Simulation summary

[transition-state theory on HSE06-D3(BJ)//r2SCAN+rVV10] a-HfO2 with 6.7 F/nm², reaction F* + HfCl4 → Cl* + HfFCl3 at a full inhibitor layer of aniline (bound by aniline → aniline*; 3.3 per nm²), less one molecule per cell,, 1.19 nm² supercell, gas pressure 10 Pa (remark: not checked against measurements; one patch of a glass that a learned potential made; the slab has a lower form; with estimated vibrations): kB T² d ln k/dT for the reaction from the adsorbed state at 250 °C = 0.07 eV, lg(k/s⁻¹) for the reaction starting from the adsorbed state, 250 °C = 12.5, decadic logarithm of the reverse reaction rate constant, k in s⁻¹, at 250 °C = 3.9, Arrhenius activation energy of the gaseous product's desorption step, 250 °C = 2.27 eV, log10 of the first-order rate constant for desorption of the gaseous product in s⁻¹ at 250 °C = -3.7, log10 γ (γ = reaction probability per collision) at 250 °C = 0.0